First-principles data

Bi<sub>4</sub>FeS<sub>7</sub> (space group C2/m), (31-1) surface plane, outermost layer S, subsurface Bi, from the bulk band edges by r²SCAN -> electron affinity (EA) 3.81 eV